Simulation summary

Ta3Nb2W5 [P2/m], (110) surface, 7.1 Å film by optPBE-vdW (remark: doubtful) → density of states within about 0.2 eV of the Fermi energy 0.984 states/eV per atom
Ni4Si [I4/m] by WC → density of states within about 0.2 eV of the Fermi energy 1.113 states/eV per atom
Ni5Ge (010) [Cmmm], 10.4 Å thick by DFT (PBEsol) → density of states within about 0.2 eV of the Fermi energy 1.244 states/eV per atom, spin polarization near the Fermi level -38.05 %, maximum spin magnetic moment on a single atom 0.260 μB
CaTi2Ir2 (100) [I4/mmm], 6.3 Å thick by r2SCAN meta-GGA → density of states within about 0.2 eV of the Fermi energy 0.957 states/eV per atom
FeRh2In (110) [Fm-3m], 8.7 Å thick by r²SCAN+rVV10 → density of states within about 0.2 eV of the Fermi energy 0.472 states/eV per atom, spin polarization near the Fermi level -28.13 %, maximum spin magnetic moment on a single atom 3.492 μB
NaZr2AsTe2 (11-20) [R-3m], 5.9 Å thick by rMS-RPBEl → density of states within about 0.2 eV of the Fermi energy 0.350 states/eV per atom
CrFe2Rh (100) [I4/mmm], 5.4 Å thick by DFT (PBEsol) (remark: doubtful) → density of states within about 0.2 eV of the Fermi energy 1.191 states/eV per atom, spin polarization near the Fermi level -36.15 %, maximum spin magnetic moment on a single atom 2.858 μB
Ba2MgAu6Al (11-20) [R-3m], 10.3 Å thick by EV93 → density of states within about 0.2 eV of the Fermi energy 0.404 states/eV per atom
Nb2GaC (11-20) [R-3m], 7.8 Å thick by DFT (PBEsol) → density of states within about 0.2 eV of the Fermi energy 0.678 states/eV per atom
Ta2NbWRu2 [Cmmm], (100) surface, 4.4 Å film by HISS → density of states within about 0.2 eV of the Fermi energy 0.644 states/eV per atom
RuZn4 (110) [I4/m], 13.2 Å thick by rev-vdW-DF2 → density of states within about 0.2 eV of the Fermi energy 0.388 states/eV per atom
PtNiSi [P4/nmm] by r2SCAN meta-GGA → density of states within about 0.2 eV of the Fermi energy 0.109 states/eV per atom
LaCu3P2 (100) [C2/m], 19.8 Å thick by DFT (PBEsol) → density of states within about 0.2 eV of the Fermi energy 0.349 states/eV per atom
CoGe2, (100) film, about 7 Å thick, with Ni for the outermost Co by r2SCAN meta-GGA → density of states within about 0.2 eV of the Fermi energy 0.543 states/eV per atom
Zr5Se4 (110) [I4/m], 14.6 Å thick by r²SCAN+SOC → density of states within about 0.2 eV of the Fermi energy 0.531 states/eV per atom
CoCuInBi [Pmc21] by DFT (PBEsol) → density of states within about 0.2 eV of the Fermi energy 0.735 states/eV per atom
AsP [P21/m] by r²SCAN+D4 → density of states within about 0.2 eV of the Fermi energy 0.059 states/eV per atom
PdCuAsO (100) [P4/nmm], 5.8 Å thick by DFT (PBEsol) → density of states within about 0.2 eV of the Fermi energy 0.709 states/eV per atom
LaCoAl [Pbcm], (100) surface, 5.6 Å film by vdW-DF3-opt1 → density of states within about 0.2 eV of the Fermi energy 0.777 states/eV per atom
BaIn [Cmcm] by DFT-LDA → density of states within about 0.2 eV of the Fermi energy 0.418 states/eV per atom
DyNiSi2 [Cmcm], (001) surface, 3.9 Å film by DFT (PBEsol) (remark: not the ground state; doubtful) → density of states within about 0.2 eV of the Fermi energy 2.511 states/eV per atom
Ca8Y (001) [I4/mmm], 10.9 Å thick by HSE06 hybrid DFT (remark: doubtful) → density of states within about 0.2 eV of the Fermi energy 0.874 states/eV per atom
VW4Si10 (001) [Fmmm], 11.3 Å thick by N12 → density of states within about 0.2 eV of the Fermi energy 0.521 states/eV per atom
Zr2Ta3Ge4 (010) [P21/c], 3.5 Å thick by HSE06 hybrid DFT → density of states within about 0.2 eV of the Fermi energy 0.691 states/eV per atom